First-principles data

* BaGaTaO5 (space group C2/c): r²SCAN electron density of states mass 0.79 m_e, effective density of conduction states at 300 K 1.8e+19 per cm³, distance to the next conduction band 0.40 eV, hole mass 3.6 m_e, hole density of states mass 6.0 m_e, effective density of valence states at 300 K 3.7e+20 per cm³
* BaZnOSe (space group P3m1): r2SCAN shifted to the HSE06 gap refractive index at long wavelengths 2.21, electronic permittivity 4.89, refractive index at 589 nm 2.33, birefringence at long wavelengths 0.232, birefringence at 589 nm 0.303, Abbe number 13
* monoclinic Sc₆TeSe₃S₂ (space group C2/m, no. 12): r²SCAN wavelength (dip in reflectance) 460 nm, reflectance (dip in reflectance) 12 %
* rhombohedral Na₂InGaF₆ (space group R3, no. 146): r²SCAN computed band gap 3.72 eV